Calculated properties

According to r²SCAN+U, tetragonal copper cobalt oxide CuCo2O4 [I4_1/amd] has a theoretical band gap of 0.29 eV. As measured, CuCo2O4 (spinel, Fd-3m) has an optical gap of 1.38 eV (powder, direct transition, 32 nm crystallites, diffuse reflectance).
According to HSE06 hybrid DFT, orthorhombic SrGa2Se2S2 [Cccm] has a theoretical band gap of 3.23 eV.
According to HSE06 hybrid DFT, triclinic C22H10Br2F4 [P-1] has a theoretical band gap of 3.19 eV.
According to HSE06 hybrid DFT, tetragonal C2H12N6O8S2Zn [I-42d] has a theoretical band gap of 6.54 eV.
At the HSE06 hybrid DFT level, orthorhombic LaRh3BP [Cmcm] shows a theoretical band gap of 0.00 eV.
According to HSE06 hybrid DFT, monoclinic CuCd(SeO3)2 [P2_1/c] has a theoretical band gap of 4.02 eV.
According to HSE06 hybrid DFT, triclinic MgCrV(PO4)2(OH)2 [P-1] has a theoretical band gap of 3.26 eV.
At the HSE06 hybrid DFT level, rhombohedral YbAl3(BO3)4 [R32] shows a theoretical band gap of 3.96 eV.
According to HSE06 hybrid DFT, monoclinic cesium lanthanum hafnium sulfide Cs2La2HfS6 [C2/m] has a theoretical band gap of 3.21 eV.
At the HSE06 hybrid DFT level, orthorhombic barium scandium telluride BaSc2Te4 [Cmcm] shows a theoretical band gap of 0.76 eV.
At the HSE06 hybrid DFT level, monoclinic sodium thallium iron chloride NaTlFe2Cl8 [C2/m] shows a theoretical band gap of 3.34 eV.
According to HSE06 hybrid DFT, triclinic lithium palladium oxide Li6Pd2O7 [P-1] has a theoretical band gap of 2.44 eV.
According to HSE06 hybrid DFT, monoclinic thallium calcium actinium selenide TlCa2AcSe4 [P2/m] has a theoretical band gap of 1.25 eV.
At the HSE06 hybrid DFT level, BaZnCrF7 [P21/c] shows a theoretical band gap of 5.79 eV.
According to HSE06 hybrid DFT, trigonal barium platinum rhodium oxide BaPtRhO6 [P312] has a theoretical band gap of 0.49 eV.
According to HSE06 hybrid DFT, Cs2KNpCl6 [R-3m] has a theoretical band gap of 3.67 eV.